Computed values

r2SCAN gives a Zn atom (bonded to 4 O; 2.81 Å from the defect) at an O vacancy holding one H (charge +1; as H on metal; the missing O was bonded to 1 Ga and 3 Zn; nearest metals Ga at 1.8 Å, Zn at 2.0 Å, Zn at 2.3 Å, Zn at 2.8 Å and Ga at 3.4 Å) in amorphous In-Ga-Zn oxide (In:Ga:Zn = 1:3:6) (remark: not checked against measurements; a learned potential made the glass; without the cell's charged background, about 0.2 eV higher per unit of positive charge; with the core hole its sign may differ) a Zn 1s binding energy shift without final-state effects, relative to the Zn average in the defect-free film of 0.22 eV and an initial-state ΔBE(Zn 1s) vs. the same atom without the defect of 0.19 eV.
r2SCAN predicts that a Zn atom (bonded to 3 O; to 4 O without the defect; 1.60 Å from the defect) at an O vacancy (charge 0; the missing O was bonded to 1 Ga and 2 Zn; nearest metals Zn at 1.6 Å, Ga at 1.6 Å, Zn at 2.1 Å, Zn at 3.3 Å and Ga at 3.3 Å) in amorphous In-Ga-Zn oxide (In:Ga:Zn = 1:1:2) (remark: not checked against measurements; a learned potential made the glass; includes a lasting rearrangement of the glass; with the core hole its sign may differ) has a Zn 1s binding energy shift without final-state effects, relative to the Zn average in the defect-free film of 0.49 eV and an initial-state ΔBE(Zn 1s) vs. the same atom without the defect of 0.94 eV.
r2SCAN predicts that a Zn atom (bonded to 4 O; to 5 O without the defect; 2.64 Å from the defect) at interstitial H (charge -1; as H on metal; nearest metals In at 1.8 Å, In at 1.9 Å, Zn at 2.6 Å, In at 3.2 Å and Zn at 3.5 Å) in amorphous oxide of In and Zn in the atomic ratio 2:1 (remark: not checked against measurements; a learned potential made the glass; usually not the lowest form at this charge; without the cell's charged background, about 0.2 eV higher per unit of positive charge; with the core hole its sign may differ) has a Zn 1s binding energy shift without final-state effects, relative to the Zn average in the defect-free film of 0.55 eV and an initial-state ΔBE(Zn 1s) vs. the same atom without the defect of 0.39 eV.
r2SCAN predicts that a Zn atom (bonded to 3 O; to 4 O without the defect; 2.12 Å from the defect) at an O vacancy (charge +2; the missing O was bonded to 1 Ga and 2 Zn; nearest metals Zn at 2.1 Å, Zn at 2.1 Å, Ga at 2.5 Å, Zn at 2.9 Å and Zn at 3.3 Å) in amorphous oxide of Ga and Zn in the atomic ratio 1:2 (remark: not checked against measurements; a learned potential made the glass; includes a lasting rearrangement of the glass; without the cell's charged background, about 0.2 eV higher per unit of positive charge; with the core hole its sign may differ) has a Zn 1s binding energy shift without final-state effects, relative to the Zn average in the defect-free film of 0.82 eV and an initial-state ΔBE(Zn 1s) vs. the same atom without the defect of 1.04 eV.
r2SCAN gives a Zn atom (bonded to 5 O; to 4 O without the defect; 2.73 Å from the defect) at an O vacancy holding two H (charge +2; as one H on metal and a hydroxyl; the missing O was bonded to 1 In and 2 Zn; nearest metals Zn at 1.9 Å, Zn at 2.0 Å, In at 2.2 Å, Zn at 2.7 Å and Zn at 3.1 Å) in amorphous In-Ga-Zn oxide (In:Ga:Zn = 5:1:6) (remark: not checked against measurements; a learned potential made the glass; without the cell's charged background, about 0.2 eV higher per unit of positive charge; with the core hole its sign may differ) a Zn 1s binding energy shift without final-state effects, relative to the Zn average in the defect-free film of -0.61 eV and an initial-state ΔBE(Zn 1s) vs. the same atom without the defect of -0.57 eV.
r2SCAN predicts that a Zn atom (bonded to 4 O; 2.34 Å from the defect) at two interstitial H from a split H2 (charge 0; as one H on metal and a hydroxyl; the metals nearest to either H are Zn at 1.6 Å, Zn at 2.3 Å, Zn at 2.4 Å, Zn at 2.4 Å and Zn at 2.6 Å) in amorphous oxide of In and Zn in the atomic ratio 1:3 (remark: not checked against measurements; a learned potential made the glass; with the core hole its sign may differ) has a Zn 1s binding energy shift without final-state effects, relative to the Zn average in the defect-free film of 0.02 eV and an initial-state ΔBE(Zn 1s) vs. the same atom without the defect of -0.16 eV.
r2SCAN predicts that a Zn atom (with a share of the trapped electrons; neighbours O at 1.99, 2.00 and 2.44 Å; nearest metal Zn at 2.41 Å; 1.46 Å from the defect) at an O vacancy with one H 2.9 Å away (charge -1; as H on metal; the missing O was bonded to 1 In and 3 Zn; the metals nearest to the vacant site are Zn at 1.5 Å, Zn at 1.6 Å, Zn at 1.9 Å, In at 2.7 Å and In at 2.9 Å) in amorphous oxide of In and Zn in the atomic ratio 1:2 (remark: not checked against measurements; a learned potential made the glass; metals trap two of the electrons, and in HSE06 such forms are almost never as stable as charge +1; without the cell's charged background, about 0.2 eV higher per unit of positive charge; with the core hole its sign may differ) has a Zn 1s binding energy shift without final-state effects, relative to the Zn average in the defect-free film of 1.37 eV and an initial-state ΔBE(Zn 1s) vs. the same atom without the defect of 1.17 eV.
r2SCAN gives a Zn atom (bonded to 4 O; 2.37 Å from the defect) at interstitial H (charge -1; as a hydroxyl; nearest metals Zn at 2.4 Å, Zn at 2.4 Å, Zn at 2.5 Å, Ga at 2.6 Å and Zn at 2.8 Å) in amorphous oxide of Ga and Zn in the atomic ratio 1:5 (remark: not checked against measurements; a learned potential made the glass; metals trap two of the electrons, and in HSE06 such forms are almost never as stable as charge +1; without the cell's charged background, about 0.2 eV higher per unit of positive charge; with the core hole its sign may differ) a Zn 1s binding energy shift without final-state effects, relative to the Zn average in the defect-free film of 0.04 eV and an initial-state ΔBE(Zn 1s) vs. the same atom without the defect of 0.01 eV.